First-principles data

When a Ta atom (in C6H19N3OTa; bonded to O and 3 N, and to 2 O of the surface) of the adsorbed product of the step O-Ta(NMe2)4* + H2O → O-Ta(NMe2)3(OH)* + HNMe2 (earlier: Ta(NMe2)5 binds at O-H and loses NMe2 as HNMe2) on hydroxylated m-HfO2(-111) slab with 2.3 singly coordinated and 2.3 bridge-bonded OH groups per nm² of surface (coverage 0.76 per nm²) is calculated with r2SCAN+rVV10 (remark: the product may have lower forms), the interatomic distance between bonded Ta and O atoms is 1.98 angstrom, the distance from Ta to its nearest bonded N neighbour is 2.00 angstrom, the maximum Ta–N bond length is 2.18 angstrom, the min. Ta-O bond length (to surface) is 2.01 angstrom, the d_max(Ta–O) to the surface is 2.16 angstrom and the z − z(top heavy atom of the adsorbate-free surface) is 0.7 angstrom.